First-principles data

Calculations on the In_Ge defect (site 4 of 4) in Sn5Ge7 (P2) (site fraction 1/14) with optB88-vdW yield a density of states within about 0.4 eV of the Fermi level of 0.159 states/eV per atom.

With DFT (r2SCAN), we obtain for the Ta_Zr defect (next to 2 Ni and 10 Si) in NiZr2Si3 (Fmmm) (site fraction 1/8) a density of states within about 0.4 eV of the Fermi level of 0.274 states/eV per atom.

With DFT (r2SCAN), we obtain for Ni substituting for Pd in CaYRhPd (F-43m) (1 in 8) a density of states within about 0.4 eV of the Fermi level of 0.441 states/eV per atom.

Calculations on Si6C5Ge (Pm) with optB86b-vdW yield a density of states within about 0.4 eV of the Fermi level of 0.084 states/eV per atom.